α-quartz SiO2(10-10) surface with 7.6 vicinal silanols/nm², band of the O-H stretch of weakly hydrogen-bonded OH bonded to Si (3 modes per cell) at the reacting site before the step O-H* + HfCl4 → O-HfCl3* + HCl, simulation cell of 1.3 nm² by PBEsol (remark: not checked against measurements; rough, from few k-points) => infrared intensity (per cell, summed over both in-plane directions) 2200 km/mol
amorphous InGaZnO4 with 6.9 OH per nm², band of the Ga-O stretch of O bonded to three Ga and Zn (mixed with the Zn-O stretch of O bonded to three Ga and Zn; one mode per cell) at the reacting site before the step O-GaMe2* + H2O → O-GaMe(OH)* + CH4 (earlier: GaMe3 binds at O-H and loses Me as CH4), 1.2 nm² cell by rev-vdW-DF2 (remark: not checked against measurements; one small patch, and a learned potential made the glass; less sure, as it couples to atoms that were held) => infrared intensity (per cell, field normal to the surface) 0.2 km/mol
β-Si3N4(0001) with OH and NH coverages of 6.0 and 6.0 nm⁻², band of the bend of OH bonded to Si (3 modes per cell) at the reacting site before the step O-H* + HfCl4 → O-HfCl3* + HCl, simulation cell of 1.5 nm² by PBEsol (remark: not checked against measurements) => infrared intensity (per cell, field normal to the surface) 78 km/mol
Si0.5Ge0.5(100), with OH on each dimer's Si and H on its Ge, on alternate sides of the row, band of the antisymmetric C-H stretch of CH3 bonded to N (the higher in wavenumber of 2 such; 3 modes per cell) at the reacting site after the step O-H* + Hf(NMe2)4 → O-Hf(NMe2)3* + HNMe2, 1.2 nm² cell by PBEsol (remark: not checked against measurements; one random arrangement of the alloy; the product may have lower forms; rough, from few k-points) => infrared intensity (per cell, summed over both in-plane directions) 53 km/mol
bare Ru(0001), band of the C-H stretch of CH3 bonded to N (the 3rd highest in wavenumber of 5 such; one mode per cell) at the reacting site after the step Hf(NMe2)4 → Hf(NMe2)3* + NMe2*, 1.0 nm² cell by rev-vdW-DF2 (remark: not checked against measurements; the product may have lower forms) => infrared intensity (per cell, field normal to the surface) 1.6 km/mol
bare Si(001) slab with the (2×1) reconstruction, band of the twist of GeH2 bonded to two Ge (one mode per cell) at the reacting site after the step Ge2H6(g) → Ge2H5* + H* (at neighbouring atoms of two dimers in one row (bare Si and bare Ge)), simulation cell of 2.4 nm² by r²SCAN+rVV10 (remark: not checked against measurements; the product may have lower forms) => infrared intensity (per cell, field normal to the surface) 4.6 km/mol
adsorbate-free Ir(111), band of the wag of CH2 bonded to two Ir (one mode per cell) at the reacting site after the step Me* → CH2* + H* (earlier: Me is adsorbed alone), simulation cell of 1.0 nm² by r²SCAN+rVV10 (remark: not checked against measurements; other bonds also changed, which the equation doesn't show; the product may have lower forms) => infrared intensity (per cell, field normal to the surface) 0.0 km/mol
adsorbate-free monoclinic HfO2(-111), band of the symmetric C-H stretch of CH3 bonded to Si (the higher in wavenumber of 2 such; 2 modes per cell) at the reacting site after the step SiMe3Cl → SiMe3* + Cl*, simulation cell of 1.3 nm² by PBEsol (remark: not checked against measurements; the product may have lower forms) => infrared intensity (per cell, field normal to the surface) 2.0 km/mol